Computed values

Formula & System & Method & Remark & Thermodynamic energy threshold E$_{thr}$ at 0 K [eV] \\
\hline
gas-phase ion-pair formation e⁻ + SiH3(dmp) → SiH3⁻ + dmp⁺ (rearranged) + e⁻ & dmp: 3-dimethylaminopropyl & PBE0-D3(BJ)//ωB97X-D3(BJ) & not checked against measurements & 7.24 \\
gas-phase dissociative ionization e⁻ + MoCp2F2 → MoCpF2⁺ + Cp + 2 e⁻ & - & r²SCAN-D4//ωB97X-D3(BJ) & not checked against measurements; a ground state's spin is unsure & 9.38 \\
TaCl$_{4}$⁺ formation from gas-phase TaHCl$_{4}$ (e⁻ + TaHCl$_{4}$ → TaCl$_{4}$⁺ + H + 2e⁻) & - & r²SCAN-D4//ωB97X-D3(BJ) & not checked against measurements & 9.51 \\
the gas-phase dissociative electron attachment e⁻ + SiCpF2 → SiCpF + F⁻ & - & r²SCAN-D4//ωB97X-D3(BJ) & not checked against measurements & 1.23 \\
the gas-phase dissociative ionization e⁻ + BHMe2 → BMe2 + H⁺ + 2 e⁻ & - & PBE0-D3(BJ)//ωB97X-D3(BJ) & not checked against measurements & 17.86 \\
ion-pair production in the gas phase (e + CHClBr$_{2}$ → CHBr$_{2}$⁺ + Cl⁻ + e) & - & ωB97M-V//ωB97X-D3(BJ) & not checked against measurements & 7.67 \\
gas-phase DEA reaction GeF(NH$_{2}$)$_{2}$ + e⁻ → Ge(NH$_{2}$)$_{2}$ + F⁻ & - & B2GP-PLYP-D3(BJ)//ωB97X-D3(BJ) & not checked against measurements & -0.09 \\
EI fragmentation CF$_{3}$CH$_{2}$CH$_{3}$ + e⁻ → [CH$_{3}$]⁺ + CF$_{3}$CH$_{2}$ + 2e⁻ (gas phase) & parent molecule: 1,1,1-trifluoropropane & PBE0-D3(BJ)//ωB97X-D3(BJ) & - & 13.87 \\
capture of a free electron by vapor-phase SiOF(OH) with dissociation to SiOF⁻ + OH & - & ωB97M-V//ωB97X-D3(BJ) & not checked against measurements & 2.32 \\
gas-phase dissociative electron attachment e⁻ + InMe(hfac) → InMe + hfac⁻ & hfac: hexafluoroacetylacetonato & B2GP-PLYP-D3(BJ)//ωB97X-D3(BJ) & not checked against measurements & -1.29 \\
gas-phase dissociative electron attachment e⁻ + Si(NMe2)2(NEtMe) → Si(NMe2)(NEtMe) + NMe2⁻ & - & ωB97M-V//ωB97X-D3(BJ) & not checked against measurements & 1.40 \\
the gas-phase ion-pair formation e⁻ + GaCl2I → GaClI⁺ + Cl⁻ + e⁻ & - & PBE0-D3(BJ)//ωB97X-D3(BJ) & not checked against measurements & 8.22 \\
gas-phase ion-pair formation e⁻ + GeMe3(iPr) → GeMe3⁻ + iPr⁺ + e⁻ & - & ωB97M-V//ωB97X-D3(BJ) & not checked against measurements & 9.16 \\
S atom elimination from WSCl upon gas-phase electron capture to leave the WCl⁻ anion & - & PBE0-D3(BJ)//ωB97X-D3(BJ) & not checked against measurements & 4.13 \\
gas-phase dissociative ionization e⁻ + BCl2(SMe) → BCl(SMe) + Cl⁺ + 2 e⁻ & - & B2GP-PLYP-D3(BJ)//ωB97X-D3(BJ) & not checked against measurements & 17.88 \\
gas-phase dissociative ionization e⁻ + iBu → Me2C=CH2 + H⁺ + 2 e⁻ & parent molecule: isobutyl radical & B2GP-PLYP-D3(BJ)//ωB97X-D3(BJ) & not checked against measurements & 14.81 \\
gas-phase dissociative electron attachment e⁻ + Co(CO)2(NO)(CNMe) → Co(CO)2(CNMe)⁻ + NO & CNMe: methyl isocyanide & ωB97M-V//ωB97X-D3(BJ) & not checked against measurements; the double hybrid and the other functionals disagree; spin-contaminated & 0.79 \\
gas-phase electron-impact dissociative ionization RuOF + e⁻ → F⁺ + RuO + 2e⁻ & - & B2GP-PLYP-D3(BJ)//ωB97X-D3(BJ) & not checked against measurements; a ground state's spin is unsure; spin-contaminated & 22.03 \\
gas-phase dissociative attachment (e + GeH$_{2}$(NH$_{2}$)$_{2}$ → NH$_{2}$⁻ + GeH$_{2}$(NH$_{2}$)) & - & r²SCAN-D4//ωB97X-D3(BJ) & not checked against measurements & 2.79 \\
capture of a free electron by vapor-phase FeH$_{2}$(CO)$_{2}$ with dissociation to FeH$_{2}$(CO)⁻ + CO & - & ωB97M-V//ωB97X-D3(BJ) & not checked against measurements & -0.44 \\
ion-pair production in the gas phase (e + Si(CF$_{3}$)Cl$_{2}$ → Si(CF$_{3}$)Cl⁺ + Cl⁻ + e) & - & B2GP-PLYP-D3(BJ)//ωB97X-D3(BJ) & not checked against measurements & 9.19 \\
gas-phase electron-impact dissociative ionization GeH$_{2}$(CF$_{3}$) + e⁻ → H⁺ + GeH(CF$_{3}$) + 2e⁻ & - & PBE0-D3(BJ)//ωB97X-D3(BJ) & not checked against measurements & 15.96 \\
GeCl$_{3}$ + rearranged NC$_{4}$H$_{8}$⁺ + 2e⁻ channel in the electron ionization of gas-phase GeCl$_{3}$(NC$_{4}$H$_{8}$) & ligand: pyrrolidino & ωB97M-V//ωB97X-D3(BJ) & not checked against measurements & 8.22 \\
gas-phase DEA reaction GeHCl + e⁻ → GeCl + H⁻ & - & ωB97M-V//ωB97X-D3(BJ) & not checked against measurements & 2.01 \\